Computed values

At the DFT-r2SCAN level, CoNi7Si2Ge2 [Pm, #6] (at a pressure of 15 GPa) shows an a of 4.882 Å, a cell parameter along the b axis of 3.654 Å, a cell length c of 6.987 Å, a crystallographic density D_x of 8.943 g/cm^3, an average distance from each atom to its closest neighbor of 2.282 Å and a d_min(Ge–first shell) of 2.296 Å.